Calculated properties

Compound & Case & Theory & Remark & Result \\
\hline
a-Si3N4 with 4.3 NH2/nm² and 4.3 NH/nm² & etch step (*N)2SiF2 + HF(g) + H2O(g) → (*N)SiF3 + *NH + H2O(g) (HF breaking the Si-N back bond, with H2O as the proton's relay; once the site has reacted with 1 HF; the site also has a dative bond to *NH), at the Si that starts bonded to F at 1.64, F at 1.68, N at 1.86, N at 1.96 and N at 1.96 Å, whose 1.86 Å bond breaks, 1.16 nm² cell & r2SCAN+rVV10 & includes the relief of any strain from the step before; its edge-sharing tetrahedra may be unusually reactive; one patch of a glass that a learned potential made; one site of one small amorphous model; other bonds change too; the surface is metastable, as it has a lower form & interatomic distance between the newly bonded Si and F atoms in the product 1.58 angstrom; interatomic distance between the newly bonded N and H atoms in the product 1.02 angstrom \\
Si(100)-(2×1):F with one F per dimer atom & etch step (*Ge)(*Si)(*SiF)SiF + F(g) → (*Ge)(*SiF)SiF2 + *Si• (F• breaking the Si-Si back bond; Ge in place of one of the site's Si neighbours), 1.18 nm² surface cell & r2SCAN+rVV10 & - & interatomic distance between the newly bonded Si and F atoms in the product 1.59 angstrom \\